When an O atom (neighbours Ga at 2.08 Å (which has 5 O), In at 2.14 Å (6 O), In at 2.19 Å (6 O), In at 2.22 Å (6 O)) in a-In-Ga-O (cation ratio In:Ga = 2:1) (quenched structure 6, no defects, broadening of 1 eV, energy axis shifted so the ZnO peak matches experiment) is calculated with LAK with a full core hole on r2SCAN geometries (remark: not checked against measurements; a learned potential made the glass), the oxygen K-edge photoabsorption cross section at peak 1 of 2 is 1.32 Mb and the O K-edge XAS peak cross-section (peak 2 of 2) is 0.79 Mb.
When an O atom (neighbours Zn at 2.04 Å (which has 4 O), In at 2.07 Å (5 O), In at 2.16 Å (6 O), In at 2.52 Å (6 O); 2.38 Å from the defect) at an O vacancy (charge +2; the missing O was bonded to 4 In; nearest metals In at 2.4 Å, In at 2.4 Å, In at 2.5 Å, In at 2.6 Å and Zn at 3.7 Å) in amorphous In-Zn oxide (In:Zn = 5:1) (1 eV broadening, energy scale calibrated to ZnO's measured peak) is calculated with r2SCAN with a full core hole (remark: not checked against measurements; a learned potential made the glass), the oxygen K-edge photoabsorption cross section at peak 1 of 4 is 0.95 Mb, the O K-edge XAS peak cross-section (peak 2 of 4) is 0.75 Mb, the absolute height of the 3rd of 4 oxygen K-edge absorption peaks is 0.58 Mb and the σ_peak (O K-edge, peak 4 of 4) is 0.41 Mb.
When an O atom (neighbours In at 2.07 Å (which has 5 O), In at 2.12 Å (6 O), In at 2.14 Å (6 O)) in amorphous oxide with a metal composition of In:Ga:Zn = 10:1:1 (quenched structure 7, no defects, broadening of 1 eV, energy axis shifted so the ZnO peak matches experiment) is calculated with r2SCAN with a full core hole (remark: not checked against measurements; a learned potential made the glass), the oxygen K-edge photoabsorption cross section at peak 1 of 5 is 0.89 Mb, the O K-edge XAS peak cross-section (peak 2 of 5) is 0.77 Mb, the absolute height of the 3rd of 5 oxygen K-edge absorption peaks is 0.68 Mb, the σ_peak (O K-edge, peak 4 of 5) is 0.42 Mb and the σ_peak (O K-edge, peak 5 of 5) is 0.42 Mb.
When an O atom (neighbours Ga at 1.78 Å (which has 4 O), Ga at 1.79 Å (4 O)) in a-In-Ga-O (cation ratio In:Ga = 1:5) (quenched structure 6, no defects, broadening of 1 eV, energy axis shifted so the ZnO peak matches experiment) is calculated with r2SCAN with half a core hole (remark: not checked against measurements; a learned potential made the glass), the oxygen K-edge photoabsorption cross section at peak 1 of 3 is 0.99 Mb, the O K-edge XAS peak cross-section (peak 2 of 3) is 1.08 Mb and the absolute height of the 3rd of 3 oxygen K-edge absorption peaks is 0.58 Mb.
When an O atom (neighbours Ga at 1.84 Å (which has 4 O), Zn at 2.14 Å (6 O), In at 2.27 Å (5 O), In at 2.31 Å (6 O); 3.29 Å from the defect) at an O vacancy (charge +2; the missing O was bonded to 2 In, 1 Ga and 1 Zn; nearest metals Zn at 2.5 Å, In at 2.8 Å, Ga at 2.8 Å, In at 3.3 Å and In at 3.5 Å) in amorphous In-Ga-Zn oxide (In:Ga:Zn = 3:2:1) (1 eV broadening, energy scale calibrated to ZnO's measured peak) is calculated with r2SCAN with a full core hole (remark: not checked against measurements; a learned potential made the glass; includes a lasting rearrangement of the glass), the oxygen K-edge photoabsorption cross section at peak 1 of 3 is 1.20 Mb, the O K-edge XAS peak cross-section (peak 2 of 3) is 0.59 Mb and the absolute height of the 3rd of 3 oxygen K-edge absorption peaks is 0.75 Mb.
We ran r2SCAN with half a core hole on an O atom (neighbours Zn at 1.91 Å (which has 4 O), In at 2.09 Å (6 O), In at 2.10 Å (6 O)) in a-In-Zn-O (cation ratio In:Zn = 1:2) (quenched structure 5, no defects, broadening of 1 eV, energy axis shifted so the ZnO peak matches experiment) (remark: not checked against measurements; a learned potential made the glass) and found that its oxygen K-edge photoabsorption cross section at peak 1 of 2 is 0.96 Mb and its O K-edge XAS peak cross-section (peak 2 of 2) is 0.99 Mb.
When an O atom (neighbours Ga at 1.83 Å (which has 4 O), Ga at 1.92 Å (4 O), Ga at 1.96 Å (5 O), Zn at 2.39 Å (5 O); 3.71 Å from the defect) at an O vacancy (charge +2; the missing O was bonded to 3 Ga; nearest metals Ga at 1.9 Å, Ga at 2.6 Å, Ga at 2.8 Å, Ga at 3.0 Å and Ga at 3.0 Å) in a-Ga-Zn-O (cation ratio Ga:Zn = 5:1) (spectrum broadened by 1 eV, photon energies calibrated using the experimental ZnO peak) is calculated with LAK with a full core hole on r2SCAN geometries (remark: not checked against measurements; a learned potential made the glass; includes a lasting rearrangement of the glass), the oxygen K-edge photoabsorption cross section at peak 1 of 3 is 0.89 Mb, the O K-edge XAS peak cross-section (peak 2 of 3) is 1.21 Mb and the absolute height of the 3rd of 3 oxygen K-edge absorption peaks is 0.48 Mb.
We ran r2SCAN with half a core hole on an O atom (neighbours In at 2.05 Å (which has 4 O), In at 2.09 Å (5 O), In at 2.10 Å (6 O); 2.91 Å from the defect) at an O vacancy (charge 0; the missing O was bonded to 4 In; nearest metals In at 1.9 Å, In at 2.1 Å, In at 2.3 Å, In at 2.8 Å and In at 3.9 Å) in amorphous In2O3 (spectrum broadened by 1 eV, photon energies calibrated using the experimental ZnO peak) (remark: not checked against measurements; a learned potential made the glass; the structure isn't a minimum in HSE06; it may ionize in a larger cell) and found that its oxygen K-edge photoabsorption cross section at peak 1 of 2 is 0.94 Mb and its O K-edge XAS peak cross-section (peak 2 of 2) is 0.88 Mb.
We ran r2SCAN with half a core hole on an O atom (neighbours Ga at 1.82 Å (which has 4 O), Zn at 1.92 Å (4 O), Zn at 1.93 Å (4 O); 2.99 Å from the defect) at an O vacancy (charge 0; the missing O was bonded to 4 Zn; nearest metals Zn at 1.5 Å, Zn at 1.5 Å, Zn at 1.8 Å, Ga at 2.9 Å and Zn at 3.0 Å) in amorphous Ga-Zn oxide (Ga:Zn = 1:2) (1 eV broadening, energy scale calibrated to ZnO's measured peak) (remark: not checked against measurements; a learned potential made the glass) and found that its oxygen K-edge photoabsorption cross section at peak 1 of 2 is 1.30 Mb and its O K-edge XAS peak cross-section (peak 2 of 2) is 1.29 Mb.
When an O atom (neighbours Ga at 1.86 Å (which has 4 O), Ga at 1.88 Å (5 O), Zn at 2.04 Å (5 O), Ga at 2.31 Å (5 O)) in amorphous oxide with a metal composition of In:Ga:Zn = 4:2:3 (quenched structure 6, no defects, broadening of 1 eV, energy axis shifted so the ZnO peak matches experiment) is calculated with LAK with a full core hole on r2SCAN geometries (remark: not checked against measurements; a learned potential made the glass), the oxygen K-edge photoabsorption cross section at peak 1 of 2 is 1.29 Mb and the O K-edge XAS peak cross-section (peak 2 of 2) is 0.80 Mb.
We ran r2SCAN with half a core hole on an O atom (neighbours Ga at 1.77 Å (which has 4 O), Ga at 1.85 Å (3 O), Zn at 2.20 Å (5 O); 3.14 Å from the defect) at an O vacancy (charge 0; the missing O was bonded to 2 Ga and 2 Zn; nearest metals Ga at 1.6 Å, Ga at 1.8 Å, Zn at 2.5 Å, Zn at 2.6 Å and Zn at 2.8 Å) in amorphous Ga-Zn oxide (Ga:Zn = 2:1) (1 eV broadening, energy scale calibrated to ZnO's measured peak) (remark: not checked against measurements; a learned potential made the glass) and found that its oxygen K-edge photoabsorption cross section at peak 1 of 3 is 0.69 Mb, its O K-edge XAS peak cross-section (peak 2 of 3) is 0.93 Mb and its absolute height of the 3rd of 3 oxygen K-edge absorption peaks is 0.92 Mb.
We ran LAK with a full core hole on r2SCAN geometries on an O atom (neighbours In at 2.19 Å (which has 6 O), In at 2.23 Å (6 O), In at 2.29 Å (6 O), In at 2.36 Å (6 O)) in a-In-Ga-O (cation ratio In:Ga = 3:1) (quenched structure 6, no defects, broadening of 1 eV, energy axis shifted so the ZnO peak matches experiment) (remark: not checked against measurements; a learned potential made the glass) and found that its oxygen K-edge photoabsorption cross section at peak 1 of 4 is 0.98 Mb, its O K-edge XAS peak cross-section (peak 2 of 4) is 0.89 Mb, its absolute height of the 3rd of 4 oxygen K-edge absorption peaks is 0.39 Mb and its σ_peak (O K-edge, peak 4 of 4) is 0.34 Mb.
When an O atom (neighbours Zn at 1.89 Å (which has 4 O), Zn at 1.91 Å (4 O), In at 2.13 Å (6 O)) in amorphous oxide with a metal composition of In:Ga:Zn = 1:1:2 (quenched structure 8, no defects, broadening of 1 eV, energy axis shifted so the ZnO peak matches experiment) is calculated with r2SCAN with a full core hole (remark: not checked against measurements; a learned potential made the glass), the oxygen K-edge photoabsorption cross section at peak 1 of 2 is 0.98 Mb and the O K-edge XAS peak cross-section (peak 2 of 2) is 1.02 Mb.
When the mean spectrum of 8 random O atoms in amorphous In-Ga-Zn oxide (In:Ga:Zn = 1:2:1) (defect-free, quenched sample 7, 1 eV broadening, energy scale calibrated to ZnO's measured peak) is calculated with r2SCAN with a full core hole (remark: not checked against measurements; a learned potential made the glass), the oxygen K-edge photoabsorption cross section at peak 1 of 2 is 0.94 Mb and the O K-edge XAS peak cross-section (peak 2 of 2) is 0.92 Mb.
When an O atom (neighbours Zn at 2.00 Å (which has 5 O), In at 2.11 Å (6 O), In at 2.15 Å (5 O), In at 2.28 Å (6 O)) in amorphous In-Ga-Zn oxide (In:Ga:Zn = 5:1:6) (defect-free, quenched sample 5, 1 eV broadening, energy scale calibrated to ZnO's measured peak) is calculated with r2SCAN with half a core hole (remark: not checked against measurements; a learned potential made the glass), the oxygen K-edge photoabsorption cross section at peak 1 of 3 is 1.14 Mb, the O K-edge XAS peak cross-section (peak 2 of 3) is 0.84 Mb and the absolute height of the 3rd of 3 oxygen K-edge absorption peaks is 0.84 Mb.
We ran r2SCAN with a full core hole on an O atom (neighbours Zn at 1.95 Å (which has 4 O), Zn at 1.97 Å (4 O), Zn at 2.08 Å (5 O), Zn at 2.12 Å (5 O)) in a-In-Zn-O (cation ratio In:Zn = 1:3) (quench 7, defect-free, rearranged to lower energy, 1 eV broadening, energies calibrated to expt. ZnO peak) (remark: not checked against measurements; a learned potential made the glass) and found that its oxygen K-edge photoabsorption cross section at peak 1 of 2 is 0.97 Mb and its O K-edge XAS peak cross-section (peak 2 of 2) is 0.66 Mb.